DFT results

r2SCAN+U gives maricite-type NaFePO4 a formation enthalpy of -2.30 eV atom⁻¹. r²SCAN gives ThSi2 (space group P6/mmm) a formation enthalpy of -0.63 eV atom⁻¹. In the lab, it shows a formation enthalpy of -174.1 kJ/mol (hexagonal, 298 K).